{"formula": "Mo2RuAl", "sg": "Immm", "xc": "DFT (r2SCAN)", "ρ(300 K) [micro-ohm cm]": 12}
{"formula": "Nb₃Ni₂", "sg": "I4/mmm", "xc": "DFT (PBEsol)", "ρ(300 K) [micro-ohm cm]": 25}